Calculated properties

clean (100)-oriented TiN surface, surface Ti atom (bonded to 5 N, and to Cl of the adsorbate; level with the adsorbate-free surface's top heavy atom; one of 2 alike) beside intact adsorbed MoO2Cl2, coverage 0.86 per nm²
functional: PBEsol ΔSCF on r2SCAN+rVV10 geometries
remark: its lab check passed, but had no case like this; its calibration, in a metal, may not carry over
core-level Ti 2p3/2 binding energy (from the Fermi level, calibrated to one measured line): 455.03 eV

pristine C54 TiSi2(001), surface Ti atom (bonded to 8 Si, and to C of the adsorbate; level with the adsorbate-free surface's top heavy atom) beside intact adsorbed pyridine, coverage 0.64 per nm²
functional: RPBE ΔSCF on r2SCAN+rVV10 geometries
remark: its lab check passed, but had no case like this; the thin slab distorts; the surface is metastable, as it has a lower form; its calibration, in a metal, may not carry over
core-level Ti 2p3/2 binding energy (from the Fermi level, calibrated to one measured line): 453.86 eV